{"compound": "BaZrO3 in the perovskite structure with 1 vacant Ba site and 1 vacant O site for every 8 formula units", "system": "lowest arrangement found, stress-free, space group Amm2, pseudocubic axes a ≤ b ≤ c", "method": "GGA-PBEsol", "remark": "not checked against measurements; includes local shifts around the defects", "mean polar displacement Δ_Zr along a [Å]": 0.026, "mean polar displacement Δ_Zr along b [Å]": 0.026, "average polar displacement of Zr along c [Å]": 0.000, "P_ion (formal charges) [μC cm⁻²]": 6.1}